DFT results

Task: estimate the PBEsol result for GaTiZr2 (space group P4/mmm, No. 123).
Answer: volume per atom 18 Å^3/atom

Task: estimate the PBEsol result for ZrRu2Si (space group Fm-3m) (at 6 GPa).
Answer: min. optical phonon freq. at Γ (imag. as negative) 231.6 cm⁻¹, average κ_L at room temperature 17.93 W/(m·K) and orientation-averaged phonon thermal conductivity at room temperature for isotopically pure material 20.24 W/(m·K)

Task: estimate the optB88-vdW result for WMo2Pt (space group Ama2).
Answer: near-Fermi-level density of states (DOS, window half-width ≈ 0.2 eV) 0.906 states/eV per atom

Q: What does PBEsol give for Ge3MoSiW (space group Amm2, No. 38)?
A: The min. optical phonon freq. at Γ (imag. as negative) is 137.1 cm⁻¹, the electron-phonon coupling strength λ is 0.104 and the electronic mean free path ℓ at room temperature is 22.14 nm.

Task: estimate the PBEsol result for BrCl4ITl2Zr (space group Cm, No. 8) (+4.5% biaxial strain in the (001) plane).
Answer: volume per atom 32 Å^3/atom

Task: estimate the r2SCAN result for chalcopyrite AlCuSe2 (+2.25% uniaxial strain along [110]) (remark: without LO-TO splitting).
Answer: highest phonon wavenumber at q = 0 (without LO–TO splitting) 360 cm⁻¹

Task: estimate the PBEsol result for AgAlSnSe4 (space group I-4).
Answer: formation energy per atom -0.5 eV per atom

Q: What does SevenNet-0 (machine-learned potential) give for CsGeI6Sb (space group P312, No. 149) (remark: without LO-TO splitting)?
A: The highest phonon wavenumber at q = 0 (without LO–TO splitting) is 135 cm⁻¹.

Task: estimate the BLYP result for famatinite Cu3SbS4 (space group I-42m).
Answer: calculated E_g 0.0 eV
Experiment gives Cu3SbS4 (I-42m) a band gap of 0.74 eV (famatinite, 298 K).

Q: What does PET-OMat-S (machine-learned potential) give for BaGaLiPd (space group R3m, No. 160) (on the lattice of BaPdCuGa) (remark: without LO-TO splitting)?
A: The highest phonon wavenumber at q = 0 (without LO–TO splitting) is 381 cm⁻¹.

Task: estimate the r2SCAN result for Ba2Cu3O5 (space group Cmmm, No. 65).
Answer: volume per atom 15 Å^3/atom

Q: What does r2SCAN give for HfInIrMg (space group F-43m, No. 216)?
A: The formation energy per atom is -0.5 eV per atom.

Task: estimate the mBEEF result for AlCuNbNi (space group F-43m, No. 216).
Answer: formation energy per atom -0.3 eV per atom

Q: What does r2SCAN give for NbO4Sc (space group Cmc21, No. 36) (+2.4% biaxial strain in the (001) plane)?
A: The total energy per atom referenced to zero strain is 12.26 meV per atom and the direction-averaged in-plane stress σ_ip (positive for tension) is 6.289 GPa.

Q: What does PBEsol give for Pb2S2SnTe (space group P-3m1, No. 164) (remark: without LO-TO splitting)?
A: The highest phonon wavenumber at q = 0 (without LO–TO splitting) is 216 cm⁻¹.

Q: What does mBEEF give for Mg3HfZr2Ni6 (space group Immm)?
A: The calculated E_g is 0.0 eV.